α-quartz germania [P3_221, no. 154], +1% isotropic strain within the (0001) plane
functional: rigid-ion Morse (force field)
E(ε) − E(0): 0.357 meV/atom
mean biaxial stress (tension positive): 0.337 GPa

K2CuSb [Cmcm, no. 63], -2% isotropic strain within the (001) plane
functional: PET-OMAD-S (machine-learned potential)
E(ε) − E(0): 2.735 meV/atom
mean biaxial stress (tension positive): -0.696 GPa

W2MoGeSi5 [Cm, no. 8], +0.75% isotropic strain within the (001) plane
functional: DFT-PBE
E(ε) − E(0): 2.280 meV/atom
mean biaxial stress (tension positive): 3.576 GPa

PtNiSi2 [Pmn2_1, no. 31], -0.8% isotropic strain within the (100) plane
functional: MACE-MPA-0 (machine-learned potential)
E(ε) − E(0): 0.993 meV/atom
mean biaxial stress (tension positive): -1.442 GPa

SnSi5C6 [P3m1, no. 156], (0001) biaxial strain, ε∥ = +2.4%, ε⊥ = 0
functional: MACE-MPA-0 (machine-learned potential)
E(ε) − E(0): 18.90 meV/atom
mean biaxial stress (tension positive): 10.43 GPa

lanthanum copper oxyselenide [P4/nmm, no. 129], -2.4% isotropic strain within the (001) plane
functional: DFT-PBEsol
E(ε) − E(0): 10.54 meV/atom
mean biaxial stress (tension positive): -4.048 GPa

Pd4Se3S5 [R3, no. 146], +3% isotropic strain within the (10-10) plane
functional: DFT-PBEsol
E(ε) − E(0): 10.50 meV/atom
mean biaxial stress (tension positive): 3.303 GPa

SrCaTi2O6 [Cmcm, no. 63], +1% isotropic strain within the (001) plane
functional: rigid-ion Morse (force field)
E(ε) − E(0): 1.893 meV/atom
mean biaxial stress (tension positive): 2.575 GPa

Ba2ZrTiO6 [Amm2, no. 38], (100) biaxial strain, ε∥ = +2%, ε⊥ = 0
functional: PET-MAD-S 1.6+D3(BJ) (machine-learned potential)
E(ε) − E(0): 9.332 meV/atom
mean biaxial stress (tension positive): 5.078 GPa

NbVMoO8 [Cm, no. 8], uniaxially strained by +2% along [001], zero transverse strain
functional: PET-OMat-S (machine-learned potential)
E(ε) − E(0): 1.291 meV/atom
tension-positive uniaxial stress: 1.364 GPa

GeSc2Se2Te2 [I-4m2], +3% uniaxial strain along [100], other dimensions held
functional: DFT-PBEsol
E(ε) − E(0): 9.018 meV/atom
tension-positive uniaxial stress: 3.620 GPa

copper monosulfide [P4_2/mmc, no. 131], ε_[110] = -3%, uniaxial
functional: MACE-MPA-0 (machine-learned potential)
E(ε) − E(0): 1.025 meV/atom
tension-positive uniaxial stress: -0.593 GPa

Si7C6Ge [Imm2, no. 44], ε_[001] = +0.8%, uniaxial
functional: PET-OMat-S (machine-learned potential)
E(ε) − E(0): 0.556 meV/atom
tension-positive uniaxial stress: 2.021 GPa

ZnGeN2 [R3m], -1.6% biaxial strain in the (0001) plane
functional: PET-MAD-S 1.6 (machine-learned potential)
E(ε) − E(0): 7.216 meV/atom
mean biaxial stress (tension positive): -6.442 GPa

SnGeSi2O8 [C2, no. 5], -2.4% isotropic strain within the (100) plane
functional: MACE-MPA-0 (machine-learned potential)
E(ε) − E(0): 2.283 meV/atom
mean biaxial stress (tension positive): -0.915 GPa

Hf2Ti2Si3Ge [Pm, no. 6], +3.6% shear, axes [001] and [010]
functional: PET-MAD-S 1.6 (machine-learned potential)
E(ε) − E(0): 8.121 meV/atom
shear stress: 4.523 GPa

MgCo6P4 [P-6m2], +1% uniaxial strain along [0001]
functional: PET-OMAD-S (machine-learned potential)
E(ε) − E(0): 0.742 meV/atom
tension-positive uniaxial stress: 2.204 GPa

cubic potassium hexachlorostannate, ε_[111] = +2%, uniaxial
functional: DFT (r2SCAN)
E(ε) − E(0): 0.678 meV/atom
tension-positive uniaxial stress: 0.503 GPa

SnGeO4 [Pmn2_1, no. 31], +2% isotropic strain within the (010) plane
functional: DFT-PBE
remark: doubtful
E(ε) − E(0): 7.570 meV/atom

MnFe3Co2Ni2 [Fmmm, no. 69], (001) biaxial strain, ε∥ = +2%, ε⊥ = 0
functional: PET-OMat-S (machine-learned potential)
E(ε) − E(0): 10.87 meV/atom
mean biaxial stress (tension positive): 7.222 GPa

Al3PAs2 [P3m1, no. 156], +0.5% isotropic strain within the (0001) plane
functional: WC
E(ε) − E(0): 0.567 meV/atom
mean biaxial stress (tension positive): 0.826 GPa

YScN2 [P3m1], -1% biaxial strain in the (0001) plane
functional: PET-MAD-S 1.6 (machine-learned potential)
E(ε) − E(0): 3.165 meV/atom
mean biaxial stress (tension positive): -3.970 GPa

cubic rubidium selenide, +0.8% isotropic strain within the (110) plane
functional: PBE+D3(BJ)
E(ε) − E(0): 0.424 meV/atom
mean biaxial stress (tension positive): 0.196 GPa

In2AlNSb2 [I-4m2], -1% biaxial strain in the (001) plane
functional: MACE-MPA-0 (machine-learned potential)
E(ε) − E(0): 0.894 meV/atom
mean biaxial stress (tension positive): -0.551 GPa

Ba2ZrPbO6 [P4/mmm], +2% uniaxial strain along [001], other dimensions held
functional: DFT (r2SCAN)
E(ε) − E(0): 4.861 meV/atom
tension-positive uniaxial stress: 4.916 GPa

Ga2AlAs3 [P3m1, no. 156], (0001) biaxial strain, ε∥ = +3%, ε⊥ = 0
functional: DFT-PBEsol
E(ε) − E(0): 21.14 meV/atom
mean biaxial stress (tension positive): 4.605 GPa

cubic perovskite cesium cadmium chloride, -3% isotropic strain within the (001) plane
functional: DFT-PBEsol
E(ε) − E(0): 13.16 meV/atom
mean biaxial stress (tension positive): -2.608 GPa

cubic perovskite cesium cadmium fluoride [Pm-3m, no. 221], (001) biaxial strain, ε∥ = +2%, ε⊥ = 0
functional: PET-OMat-S (machine-learned potential)
E(ε) − E(0): 5.491 meV/atom
mean biaxial stress (tension positive): 2.182 GPa

manganese selenide [R-3m, no. 166], (0001) biaxial strain, ε∥ = +2%, ε⊥ = 0
functional: PBEsol+U
remark: doubtful: it includes the strain energy of another functional's geometry
E(ε) − E(0): -0.547 meV/atom

TiWO5 [Pmn2_1, no. 31], -0.75% isotropic strain within the (100) plane
functional: PET-OMat-S (machine-learned potential)
E(ε) − E(0): 1.541 meV/atom
mean biaxial stress (tension positive): -2.541 GPa

Cd4SSeTe2 [Pm, no. 6], -1.5% isotropic strain within the (001) plane
functional: DFT-PBEsol
E(ε) − E(0): 2.822 meV/atom
mean biaxial stress (tension positive): -0.991 GPa

Ag2CuSn [Pmn2_1, no. 31], +0.8% isotropic strain within the (100) plane
functional: MACE-MPA-0 (machine-learned potential)
E(ε) − E(0): 0.528 meV/atom
mean biaxial stress (tension positive): 0.588 GPa